Task: estimate the r2SCANh result for Ba6Al4(B6O13)(B6O14)(BO3)2 in P-1 (single point on the r2SCAN geometry).
Answer: calculated band gap 6.00 eV

Task: estimate the optB86b-vdW result for Pt2Al3 in P-3m1.
Answer: volume 16.1 Å³/atom

Task: estimate the optB88-vdW result for chalcopyrite CuGaTe2.
Answer: elastic constant C33 67.4 GPa, elastic constant C44 31.6 GPa and elastic constant C66 32.3 GPa

Task: estimate the RPBE result for trirutile NiTa2O6.
Answer: electronic permittivity 6.38

In experiments on TlCl (Pm-3m), the smallest direct gap is 3.41 eV (CsCl structure, 4.2 K, X6+ to X6-).
Task: estimate the TASK result for TlCl in Pm-3m (on the r2SCAN+rVV10 structure).
Answer: calculated least direct gap 3.73 eV

Task: estimate the HSE06 with spin-orbit coupling result for K2Te in Fm-3m (lattice parameters and atomic positions from r2SCAN+rVV10).
Answer: calculated band gap 2.77 eV

As measured, K3Ta2AsS11 (Cc) has an optical gap of 2.21 eV (powder, electronic absorption spectroscopy).
Task: estimate the HSE06 hybrid DFT result for K3Ta2AsS11 in Cc.
Answer: calculated least direct gap 2.90 eV

Experimentally, CuI (F-43m) has a C11 of 45.1 GPa (sphalerite) and a C12 of 30.7 GPa (sphalerite).
Task: estimate the r2SCAN+D4 result for marshite (CuI).
Answer: isotropic shear modulus 15.8 GPa, isotropic Young's modulus 42.5 GPa, isotropic Poisson's ratio 0.346, elastic constant C11 58.2 GPa, elastic constant C12 40.1 GPa and elastic constant C13 40.1 GPa